First-principles data

We ran PBEsol on HSE06 geometries on interstitial Cu complexed with a N-on-O substitution in monoclinic HfO₂ [#14] (charge -1, spin 1/2, on the O site with 4 Hf at a mean 2.20 Å, about C1 symmetry, nucleus: Cu with 3 O at 1.97 to 2.24 Å, 1 N at 2.11 Å and 6 Hf at 2.63 to 2.82 Å, part of the defect and with the most spin) (remark: not checked against measurements; this charge is never the stable one) and found that its quadrupole coupling eQVzz/h of ⁶³Cu is -8.91 MHz.